First-principles data

HfO$_{2}$($\bar{1}$11) (monoclinic, hydroxylated, terminal OH 2.3/nm², bridging OH 2.3/nm²), band of the O-H stretch of hydrogen-bonded OH bonded to two Hf (the higher in wavenumber of 2 such; one mode per cell) at the reacting site after the step O-H* + MoF6 → O-MoF5* + HF, in-plane cell area of 1.3 nm² by PBEsol (remark: such values missed their lab check in r2SCAN+rVV10; other bonds also changed, which the equation doesn't show; the product may have lower forms) => harmonic normal-mode frequency 3495 cm^-1
first transition state in the aqueous cleavage of the Si-O bond of Si((CH2)3NH2)(OH)2-OSiH3 (a cluster model of a low-k film or a silane's monolayer) by water (helped by H3PO4), 3 further explicit waters, etchant at 1 mol/L, associative path; at this point: Si-O forms and H transfer by B3LYP-D4/C-PCM => Si–O distance to the leaving group 1.769 angstrom, magnitude of the imaginary frequency ν‡ 152 cm^-1, d(Si–O) of the forming bond 1.866 angstrom, angle between the incoming and leaving groups at the reaction center 169 deg
initially unpassivated silicon (111), 2×2 adatom model with rest atoms, after adsorbing 11.7 bromine atoms per nm², reaction Br(g) → Br(surface), surface area of 1.53 nm² per cell by r2SCAN+rVV10 (remark: this method missed its lab check on metals; a rebuilt layer, which a real surface needn't reach; this coverage is unstable against its neighbours, or a lower structure was missed) => ΔE$_{r}$ averaged over coverage from 0 to this value -2.97 eV
monoclinic (P21/c) Hf0.5Zr0.5O2 with Sc on 12.5% of the cation sites and W on 6.25% of the cation sites, stress-free, one quasi-random Hf13Zr13Sc4W2O64 cell by r2SCAN (remark: not checked against measurements) => calculated band gap (counting any defect levels) 2.74 eV
perovskite CaTiO$_{3}$:Zn,Nb (1 Zn_Ti + 2 Nb_Ti per 8 f.u.), minimum-energy configuration among those sampled, fully optimized, P1 symmetry, a ≤ b ≤ c in pseudocubic notation, monodomain, clamped-cell response at 0 K by LDA (remark: the same calculation in r2SCAN+rVV10 missed its lab check; the cell is polar, so this may be a frozen ferroelectric's response; r2SCAN+rVV10 overestimates undoped CaTiO3's permittivity) => mean static relative permittivity 137, static κ along the a axis 146, static κ along the b axis 187, total (ionic + electronic) dielectric constant in the c direction 76.9
α-cristobalite SiO2(101) with 4.9 single silanols per nm², reaction O-Sb(OEt)2* + H2S → O-Sb(OEt)(SH)* + EtOH (co-reactant's ligand exchange; following O-H* + Sb(OEt)3 → O-Sb(OEt)2* + EtOH; the grafted Sb is bonded to one O of the surface), 1.63 nm² cell by RPBE//r2SCAN+rVV10 (remark: r2SCAN+rVV10 missed its lab check on barriers) => ΔE‡ (from the adsorbed state) 0.46 eV, transition-state energy relative to the separated reactants 0.48 eV, reverse barrier from the adsorbed products 0.10 eV, overall activation energy, largest rise from any state to a later one, with desorption included 0.48 eV
Si$_{40}$O$_{70}$ model of amorphous SiOₓ with x = 1.75, reaction Si-Si + H2 → Si-H + H-Si of one molecule with one Si-Si bond, lowest value found among bonds of this type by r2SCAN on r2SCAN+rVV10 geometries (remark: the same calculation in r2SCAN+rVV10 missed its lab check on reaction energies; the glass is a bond-switching model) => product-state energy with the free molecule plus empty glass as the zero of energy (negative = more stable) -0.08 eV
Ti (P63/mmc), free-standing 1.78 nm thick (10-10) film, 14 atomic layers, both faces Ti-terminated and cut 0.85 Å above the next layer by r2SCAN (remark: this method missed its lab check on elements' work functions; magnetic here, unlike the bulk, perhaps spuriously; the density wasn't fully converged) => work function 4.02 eV
amorphous In-Ga-Zn oxide (In:Ga:Zn = 3:1:2), 12 O atoms (those within 4 Å of the defect) at interstitial H (charge -1; as H on metal; nearest metals In at 1.9 Å, In at 2.0 Å, Zn at 2.3 Å, Zn at 2.8 Å and In at 3.2 Å) by r2SCAN (remark: not checked against measurements; a learned potential made the glass; usually not the lowest form at this charge; without the cell's charged background, about 0.2 eV higher per unit of positive charge) => mean initial-state O 1s core-level shift (CLS) in binding energy vs. the same atoms without the defect -0.22 eV
amorphous In-Ga-Zn oxide (In:Ga:Zn = 1:1:2), O atom (bonded to 4 Zn; 3.39 Å from the defect) at interstitial H (charge +1; as a hydroxyl; nearest metals Zn at 2.3 Å, Zn at 2.4 Å, Ga at 2.8 Å, Zn at 3.1 Å and Ga at 3.2 Å) by r2SCAN (remark: such values missed their lab check; a learned potential made the glass) => C_Q (e²qQ/h) of ¹⁷O -2.91 MHz, quadrupolar asymmetry 0.88
heavily doped GaP (F-43m) with 3.12% substitution of Ga by Si ([Si] = 7.7×10²⁰ cm⁻³), periodic dopants in charge state q = 0, undoped lattice parameters from r2SCAN, w/o SOC by HSE06 on r2SCAN geometries (remark: not checked against measurements; the sampled k-points may miss some valleys) => E$_{F}$ − E$_{CBM}$ of the pure host at equal electron concentration with a homogeneous compensating background charge 0.232 eV
bare amorphous Al2O3, surface Al atom (bonded to 3 O, and to C of the adsorbate; 0.2 Å below the adsorbate-free surface's top heavy atom) beside reacted GaMe3 (split into C2H6Ga (on O) and CH3 (on Al)), coverage 0.90 per nm² by r2SCAN+rVV10 (remark: one small patch, and a learned potential made the glass; other products may be lower) => d$_{min}$(Al–O) 1.72 angstrom, largest bond length d(Al–O) 1.83 angstrom, Al–C bond length to the adsorbate 1.95 angstrom